Computed values

At the LDA level, SnTiH6 [No. 225] shows an elastic modulus C44 of 1.35 GPa, a maximum local spin moment of 1.282 μB and a Poisson's ratio from the Hill-averaged bulk and shear moduli of 0.340. At the PBEsol+D3(BJ) level, C4H12Si [No. 62] (external pressure of 8 GPa) shows a calculated minimum direct band gap of 6.402 eV.